orthorhombic MgCd2Y3Au2Ag [#40] was studied in r2SCAN, where its D(E) averaged from about 0.4 eV below to about 0.4 eV above EF equals 0.640 states/eV per atom and its ΔE relative to the Amm2 ordered structure (67% unlike pairs) equals 3.133 meV per atom.

tetragonal Zr8Fe2InGa5 [#139] was studied in r2SCAN, where its D(E) averaged from about 0.4 eV below to about 0.4 eV above EF equals 0.632 states/eV per atom.

Within HSE06, trigonal Hf3Ta2NbN6 [#156] is found to have a D(E) averaged from about 0.4 eV below to about 0.4 eV above EF of 0.217 states/eV per atom.

Within LDA, trigonal NbSn4S8Se2 [#156] (+4.5% shear, axes [11-20] and [0001]) is found to have a D(E) averaged from about 0.4 eV below to about 0.4 eV above EF of 0.177 states/eV per atom.

Within PBEsol, monoclinic V10CuAu [#12] is found to have a D(E) averaged from about 0.4 eV below to about 0.4 eV above EF of 1.075 states/eV per atom.

monoclinic SrPdIn3Ga [#8] (under uniaxial strain of -0.5% in the [010] direction) was studied in optB88-vdW, where its D(E) averaged from about 0.4 eV below to about 0.4 eV above EF equals 0.402 states/eV per atom.

orthorhombic ordered Zr0.5Ti2.5S4 [#65] was studied in BEEF-vdW, where its D(E) averaged from about 0.4 eV below to about 0.4 eV above EF equals 0.778 states/eV per atom.

orthorhombic In4HgTe3 [#65] was studied in r2SCAN, where its D(E) averaged from about 0.4 eV below to about 0.4 eV above EF equals 0.380 states/eV per atom.

tetragonal ordered Hf0.5Zr0.5Pd3 [#123] was studied in MGGAC (remark: doubtful: the average over energy may be far from the value at the Fermi level itself, and can even change the other way), where its D(E) averaged from about 0.4 eV below to about 0.4 eV above EF equals 0.679 states/eV per atom.

Within PBEsol, orthorhombic TaNb11 [#71] is found to have a D(E) averaged from about 0.4 eV below to about 0.4 eV above EF of 1.412 states/eV per atom.

orthorhombic Pd4Cu3Ga [#65] (ordered Cmmm structure with 42% unlike-atom pairs) was studied in LDA, where its D(E) averaged from about 0.4 eV below to about 0.4 eV above EF equals 0.263 states/eV per atom.

BaW2O4 [I41/amd] was studied in BLYP, where its D(E) averaged from about 0.4 eV below to about 0.4 eV above EF equals 0.756 states/eV per atom.